First-principles data

compound & symmetry & functional & result \\
\hline
Ce$_{3}$Cd$_{2}$As$_{6}$ (cerium cadmium arsenide) & #2 & DFT-r2SCAN & mean Ce Bader volume 21.0 Å³; mean Cd Bader volume 21.3 Å³; mean As Bader volume 26.8 Å³ \\
InGa$_{3}$Sb$_{4}$ (indium gallium antimonide) & #215 & r2SCAN+rVV10 & ratio of bulk modulus to shear modulus 1.73; longitudinal acoustic velocity 4.08 km s⁻¹; transverse sound velocity 2.33 km s⁻¹; average sound velocity 2.59 km s⁻¹; T$_{Debye}$ 248 K; minimum lattice thermal conductivity 0.50 W/m-K \\
MgZrRh & Pnma & DFT-r2SCAN & real part of the dielectric function at 633 nm 1.4; ε$_{2}$ at 633 nm 16 \\
Sr$_{2}$MnHfS$_{5}$ (strontium manganese hafnium sulfide) & #36 & DFT-r2SCAN & volume 23.2 A^3/atom \\